Computed values

Crystal & Space group & System & Theory & Result \\
\hline
cubic diamond (C) & - & substitutional O dopant & r2SCAN meta-GGA & closest oxygen–carbon distance, charge state +1 1.55 angstrom; off-center displacement of O (charge state +1) 0.25 angstrom; closest oxygen–carbon distance, charge state -2 1.37 angstrom; off-center displacement of O (charge state -2) 0.45 angstrom \\
3C-SiC & F-43m & interstitial O & DD-RSH-CAM & closest oxygen–carbon distance, charge state 0 1.40 angstrom \\